DFT results

Within hybrid DFT (HSE06), rhombohedral Au6LuSb8Sc5 [R3m, no. 160] is found to have a computed bandgap of 0.0 eV. Within DFT (r2SCAN), Sc2BeC2 [I4/mmm] is found to have a density ρ of 3.22 g/cc, an E_compound − E_competing phases of 71 meV atom⁻¹, a cohesive energy (E_coh) of 5.92 eV/atom and a N(EF) of 0.30 per eV per atom. Within Boltzmann equation in the hybrid HSE06, GeSi2N4 [Cc] is found to have a HSE06 Boltzmann-transport lattice thermal conductivity anisotropy (highest/lowest direction) at room temperature of 1.38, a lowest principal lattice thermal conductivity κ_lat at room temperature with the HSE06 hybrid functional of 69.7 W m-1 K-1 and a HSE06-BTE ⟨κl⟩ at room temperature of 81.62 W m-1 K-1. Within hybrid DFT (HSE06), LiHfPdIn [F-43m] is found to have a computed bandgap of 0.8 eV. Within linear response in PBEsol, BaAlGe [P63/mmc] is found to have a λ of 1.17. monoclinic BaCa2Cd4P6Zn2 [C2/m, no. 12] was studied in DFT (r2SCAN), where its density ρ equals 4.84 g/cc, its E_compound − E_competing phases equals 44 meV atom⁻¹ and its cohesive energy (E_coh) equals 2.99 eV/atom. Within DFT (r2SCAN), arsenopyrite-type rhodium diphosphide [P21/c, no. 14] is found to have a total magnetic moment per atom of 0.0 μ_B/atom. monoclinic Ac2MoO6Sr [P21/c, no. 14] was studied in r2SCAN+U, where its enthalpy of formation equals -3.1 eV/atom.